Crystal  Space group  System  Theory  Remark  Result
CrTiCoSi  #216  -  DFT-r2SCAN  doubtful: the run may have ended in a false, metastable or unconverged electronic or spin state  density of states N(E) averaged over approximately E_F ± 0.2 eV 0.405 states/eV per atom; mean carrier speed at the Fermi energy 2.103 10⁵ m/s; spin polarisation in the vicinity of the Fermi level -3.97 %; polycrystalline shear modulus in the Voigt-Reuss-Hill approximation 53.04 GPa; Young's modulus (Voigt–Reuss–Hill average) 143.6 GPa; C11 191.1 GPa
Ag2NaLiZn2Se4  #21  at the lattice parameters of K2NaLiZn2Se4  optB88-vdW  -  density of states N(E) averaged over approximately E_F ± 0.2 eV 0.129 states/eV per atom
ScZr3N  Pm-3m  -  DFT-r2SCAN  -  density of states N(E) averaged over approximately E_F ± 0.2 eV 0.925 states/eV per atom; unscreened plasma energy averaged over polarisation directions 3.392 eV; direction-averaged ρλ 13.52 10⁻¹⁶ Ω m²
Pd2AuZn3  #123  -  HISS  -  density of states N(E) averaged over approximately E_F ± 0.2 eV 0.202 states/eV per atom
Ta2NbMo3  #123  -  DFT-PBEsol  -  density of states N(E) averaged over approximately E_F ± 0.2 eV 0.601 states/eV per atom; polycrystalline shear modulus in the Voigt-Reuss-Hill approximation 90.63 GPa; Young's modulus (Voigt–Reuss–Hill average) 241.8 GPa; C11 415.9 GPa; C12 155.3 GPa; C13 157.3 GPa
YScRhNi  F-43m  -  DFT (LDA)  -  density of states N(E) averaged over approximately E_F ± 0.2 eV 0.569 states/eV per atom; mean carrier speed at the Fermi energy 5.694 10⁵ m/s
NbMoS3Se  P3m1  +1.5% uniaxial strain along [11-20], other dimensions held  rVV10  -  density of states N(E) averaged over approximately E_F ± 0.2 eV 0.534 states/eV per atom; elastic strain energy 2.330 meV atom⁻¹; σ_uniaxial (tensile > 0) 2.419 GPa
LaYAuZn  #99  -  LAK  -  density of states N(E) averaged over approximately E_F ± 0.2 eV 0.788 states/eV per atom; mean carrier speed at the Fermi energy 3.295 10⁵ m/s
ZrTi2VN4  #160  -  rSCAN  -  density of states N(E) averaged over approximately E_F ± 0.2 eV 0.498 states/eV per atom
SrRhNi  #74  -  HISS  -  density of states N(E) averaged over approximately E_F ± 0.2 eV 0.453 states/eV per atom
WPt3  #221  -  HSE03  -  density of states N(E) averaged over approximately E_F ± 0.2 eV 1.372 states/eV per atom; mean carrier speed at the Fermi energy 3.067 10⁵ m/s
BaLaCu4  #191  -  HSE12s  doubtful  density of states N(E) averaged over approximately E_F ± 0.2 eV 0.576 states/eV per atom